Calculated properties

Formula & Space group & System & Theory & Remark & Result \\
\hline
Rh_4 supported on adsorbate-free hexagonal-phase La$_{2}$O$_{3}$(0001) & - & lowest form found, unreacted with the surface & HSE06+D3(BJ)//r2SCAN+rVV10 & the same calculation in r2SCAN+rVV10 missed its lab check; the program warned about an electronic state & energy released per atom when isolated adatoms aggregate into the cluster (positive if exothermic) 0.94 eV; per-atom atomization energy of the supported cluster, to free atoms and the bare surface 3.08 eV; splitting energy into 2-atom + 2-atom adsorbed clusters 2.30 eV \\
an N dangling bond (backed by two Si) near the interface of Si4O5N2 on Si(001) & - & 3.7 Å into the amorphous Si4O5N2 from interface 2, total charge +1, reaction: N-H → bare N + H on a nearby anion & HISS & one path at one site in one model; the products have a lower arrangement; a carrier stays in the bands, so the reacting atoms have another charge; not checked against measurements & activation energy of the reverse reaction 0.42 eV; reaction energy 2.74 eV \\
pristine Mo(110) & - & band of the symmetric Mo-C stretch of CH bonded to two C and two Mo (mixed with the skeletal bend at CH bonded to two C and two Mo; Mo-C stretch of CH bonded to two C and Mo; one mode per cell) at the reacting site before the step C5H5* + H* → CpH (earlier: CpH dissociates at a bond to H), 1.1 nm² cell & rev-vdW-DF2 & - & average length of the stretching bonds 2.374 Å \\
amorphous In-Ga-Zn oxide (In:Ga:Zn = 2:1:2) & - & O atom (bonded to 1 In, 1 Ga and 2 Zn; 3.26 Å from the defect) at an O vacancy holding one H (charge +1; as H on metal; the missing O was bonded to 1 Ga and 3 Zn; nearest metals Zn at 2.0 Å, Zn at 2.2 Å, Ga at 2.3 Å, Zn at 2.7 Å and Zn at 3.3 Å) & r²SCAN & such values missed their lab check; a learned potential made the glass & ¹⁷O quadrupole coupling constant (C_Q) -2.69 MHz; EFG asymmetry parameter η 0.81 \\
cubic elemental tantalum (Ta) & Im$\bar{3}$m, #229 & He bound to a monovacancy, He next to 14 Ta & RPBE on rescaled r2SCAN geometries & not checked against measurements & interstitial He–vacancy binding energy without zero-point correction (positive = attractive) 1.76 eV; trapping energy of interstitial helium at the vacancy (positive if trapping is favourable, including r2SCAN zero-point energy) 1.81 eV \\
amorphous SiO$_{2}$ with 4.1 F/nm² & - & ligand transfer F* + SnCl4 → Cl* + SnFCl3, which hands Cl to a top Si atom (originally bonded to 3 O and 1 F), 1.45 nm² cell & transition-state theory on ωB97M-V//r2SCAN+rVV10 with a CCSD(T) cluster correction & r2SCAN+rVV10 missed its lab check on barriers; one patch of a glass that a learned potential made; the surface is metastable, as it has a lower form & log10(rate/s⁻¹) per free site, from the gas at 1 Torr and 150 °C -14.8; log10(rate/s⁻¹) per free site, from the gas at 1 Torr and 250 °C -11.9; log10(rate/s⁻¹) per free site, from the gas at 1 Torr and 350 °C -9.9; log10 k$_{ads}$→TS (s⁻¹) at 150 °C, adsorbed state as reactant -9.7; log10 k$_{ads}$→TS (s⁻¹) at 250 °C, adsorbed state as reactant -5.7; log10 k$_{ads}$→TS (s⁻¹) at 350 °C, adsorbed state as reactant -2.9 \\
monoclinic HfO2 & P21/c & S on O's site next to W on Hf's site, charge +1, spin 1/2, on the O site with 4 Hf at a mean 2.20 Å, about C1 symmetry, nucleus: Hf with 7 O at 2.05 to 2.24 Å, 3.42 Å from the atom with the most spin & r2SCAN on HSE06 geometries & hardly checked against measurements for such a metal; the isotropic part lacks core polarization & ¹⁷⁷Hf isotropic hyperfine parameter a$_{iso}$ 24.1 MHz; dipolar ¹⁷⁷Hf hyperfine coupling constant T (A∥ = a$_{iso}$ + 2T) 0.85 MHz \\
4H-carborundum & - & complex formed by vanadium substituting for Si and C on the Si site, 4H polytype, charge +1, on the Si site with 4 C at 1.88 to 1.89 Å and the Si site with 4 C at 1.89 to 1.90 Å, atom: V with 4 C at 1.91 to 1.97 Å, part of the defect & r²SCAN & - & V Bader charge q (ground state) 1.61 e \\
Si$_{3}$N$_{4}$/Si(001) stack & - & N vacancy (charge +1; 3.2 Å into the amorphous Si3N4 from the interface; nearest its centre are Si at 1.5 Å, Si at 1.6 Å and N at 2.3 Å) in a stack & PBEsol on HSE06 geometries & atoms' shifts narrowly missed their lab check; one small model of the interface & defect-induced initial-state Si 2p binding-energy shift for one atom 2.8 Å from the defect center (lower-valued of 2 site types at that distance) 0.42 eV; initial-state ΔBE(Si 2p) due to the defect (single atom, higher ΔBE of 2 site types 2.8 Å from defect center) 1.05 eV; defect-induced N 1s core-level binding energy shift (initial-state approximation, mean of 2 atoms at 2.9 Å from the defect centre) 0.36 eV; defect-induced Si 2p core-level binding-energy shift without final-state effects, for an individual atom 2.9 Å from the defect centre 0.70 eV; defect-induced N 1s core-level binding-energy shift without final-state effects, for an individual atom 3.0 Å from the defect centre 1.07 eV; defect-induced initial-state N 1s binding-energy shift for one atom 3.1 Å from the defect center (lower-valued of 2 site types at that distance) 0.39 eV \\
amorphous In-Ga-Zn-O (In:Ga:Zn = 3:2:1) & - & O atom (neighbours Ga at 1.84 Å (which has 4 O), Ga at 2.00 Å (5 O), Zn at 2.05 Å (4 O), Zn at 2.18 Å (5 O)), defect-free, quenched sample 7 & HSE06 ΔSCF on r2SCAN geometries & not checked against measurements; a learned potential made the glass & O 1s core-level binding energy shift relative to the O average in the defect-free film 0.06 eV \\
H-terminated Si(110) (one H per top Si atom) with 7.2 H per nm² replaced by I & - & 1.25 nm² cell & r2SCAN+rVV10 & a rebuilt layer, which a real surface needn't reach & number of severed backbonds in the slab cell 3 \\
substitutional V on the Ir site in amorphous Ir$_{45}$Ta$_{55}$ & - & mean over sites & r²SCAN & not checked against measurements; a learned potential made the glass; only 2 sites gave a value & substitutional energy with respect to bulk vanadium and bulk iridium 0.80 eV \\
a-GaZnO (Ga:Zn = 5:1) & - & Ga atom (bonded to 4 O; 3.21 Å from the defect) at interstitial H (charge -1; as H on metal; nearest metals Zn at 1.6 Å, Ga at 1.8 Å, Ga at 2.7 Å, Ga at 2.8 Å and Ga at 2.8 Å) & r²SCAN & such values missed their lab check; a learned potential made the glass; usually not the lowest form at this charge & nuclear quadrupole coupling constant C_Q of ⁷¹Ga -10.7 MHz; EFG asymmetry parameter η 0.83 \\
B4 zinc monoxide & - & vanadium substituting for Zn, net spin 0 μB at charge +3 and 1 μB at charge +2 & DD-r2SCAN & such barriers missed their lab check, and real ones can be far lower & Marcus barrier height for electron trapping at the defect with charge +3 0.33 eV; classical barrier for hole capture at charge state +2 (configuration-coordinate diagram) 0.01 eV; Marcus hole-capture barrier, q = +2 0.01 eV \\
β-trisilicon tetranitride & P6$_{3}$/m, #176 & Mg–Hf complex ($\mathrm{Mg_{Si}}$–$\mathrm{Hf_{Si}}$), in its lowest form at each charge & HSE06 & not checked against measurements & formation energy relative to the unstrained crystal at -1.5% hydrostatic volume strain, defect charge 0 433 meV; formation energy relative to the unstrained crystal at +1.5% hydrostatic volume strain, defect charge 0 -438 meV; E$_{form}$(ε$_{biax}$ = -2%) − E$_{form}$(ε$_{biax}$ = 0), (001) plane, q = 0 1131 meV; E$_{form}$(ε$_{biax}$ = +2%) − E$_{form}$(ε$_{biax}$ = 0), (001) plane, q = 0 -1308 meV; ΔE$_{form}$ (-1% strain, uniaxial stress ∥ [100], q = 0, most stable orientation) 95 meV; ΔE$_{form}$ (+1% strain, uniaxial stress ∥ [100], q = 0, most stable orientation) -317 meV \\
a-GaZnO (Ga:Zn = 1:2) & - & O atom (bonded to 1 Ga and 3 Zn; 2.94 Å from the defect) at an O vacancy holding one H (charge +1; as H on metal; the missing O was bonded to 1 Ga and 3 Zn; nearest metals Zn at 1.7 Å, Zn at 2.3 Å, Zn at 2.5 Å, Zn at 2.6 Å and Ga at 3.3 Å) & r²SCAN & not checked against measurements; a learned potential made the glass; includes a lasting rearrangement of the glass; without the cell's charged background, about 0.2 eV higher per unit of positive charge; with the core hole its sign may differ & initial-state contribution to the O 1s binding energy shift from the average over O atoms in the defect-free film 0.37 eV; change in the atom's initial-state O 1s binding energy on introducing the defect 0.73 eV \\
clean platinum (111) surface & - & ordered monolayer of the alkyne C20H38 (R-C≡CH → RCC* + ½ H2, R = octadecyl) & rev-vdW-DF2 & this kind of calculation missed its lab check; at one density or more, includes a rearrangement of the surface & grafting density giving the lowest per-molecule energy (of 3.75, 4.28 and 5) 3.75 molecules/nm² \\
amorphous In-Ga-Zn-O (In:Ga:Zn = 1:3:6) & - & O atom (bonded to 1 Ga and 2 Zn; 2.46 Å from the defect) at interstitial H (charge -1; as H on metal; nearest metals Zn at 1.6 Å, Zn at 1.8 Å, Ga at 2.5 Å, Zn at 3.1 Å and In at 3.2 Å) & r²SCAN & not checked against measurements; a learned potential made the glass; usually not the lowest form at this charge; without the cell's charged background, about 0.2 eV higher per unit of positive charge; with the core hole its sign may differ & initial-state contribution to the O 1s binding energy shift from the average over O atoms in the defect-free film 0.15 eV; change in the atom's initial-state O 1s binding energy on introducing the defect 0.17 eV \\
monoclinic diarsenic triselenide & P2$_{1}$/c, #14 & Ba substituting for As ($\mathrm{Ba_{As}}$), on the 4e site with 3 Se neighbours at a mean 2.42 Å & G₀W₀@r2SCAN + r2SCAN+rVV10 relaxation energies & not converged with the cell's size; not checked against measurements & charge-state transition level (-1/+1) referenced to the VBM 0.96 eV \\
a single Hf adatom on monolayer 1T-HfS2 & - & - & transition-state theory on r2SCAN+rVV10 & this method missed its lab check on barriers; may depend on the cell and k-mesh; assumes that the spin changes freely along the path & jump rate per path along the easiest diffusion direction at 25 °C 0.045 s⁻¹; jump rate per path along the easiest diffusion direction at 100 °C 28 s⁻¹; jump rate per path along the easiest diffusion direction at 250 °C 43000 s⁻¹; jump rate per path along the easiest diffusion direction at 400 °C 2.5e+06 s⁻¹ \\
zinc-blende Si$_{0.5}$Ge$_{0.5}$ & - & Co at an interstitial site ($\mathrm{Co_{i}}$), an ordered alloy, charge 0, spin 3/2, about Td symmetry, nucleus: Ge with 4 Si at 2.40 to 2.41 Å, 4.86 Å from the atom with the most spin, mean of 4 alike & DD-PBE0 on HSE06 geometries & - & net unpaired spin inside the atomic Voronoi polyhedron 0.016 electrons \\
Al vacancy near the interface of pseudomorphic Al$_{0.25}$Ga$_{0.75}$N on GaN(0001) & - & 1.0 Å into the Al0.25Ga0.75N from interface 2, the N face, (000-1), of GaN against Al0.25Ga0.75N, at a site bonded to 4 N & HSE06 & one site in one model; the defect moves or rebonds away from this site & M$_{tot}$ (spin) for charge state +2 1 μ_B; minimum N–N distance across the vacancy (q = +2) 1.42 Å; maximum on-site spin moment from Hirshfeld partitioning, on N, charge state +2 0.42 μ_B \\
m-zirconium(IV) oxide & - & Ru substituting for Zr ($\mathrm{Ru_{Zr}}$), charge +1, spin 3/2, about C1 symmetry, nucleus: O with 1 Ru at 2.04 Å and 3 Zr at 2.19 to 2.34 Å, 2.04 Å from the atom with the most spin & r2SCAN on HSE06 geometries & in a test radical the isotropic part was over 25% off the all-electron value & isotropic hyperfine parameter a for ¹⁷O -6.12 MHz; ¹⁷O anisotropic hfi parameter (A∥ − a)/2 2.88 MHz \\
α-GeSe & - & substitutional erbium on the germanium site & r2SCAN+rVV10 & - & QTAIM charge of the Er atom with the defect in the +1 charge state 1.85 e \\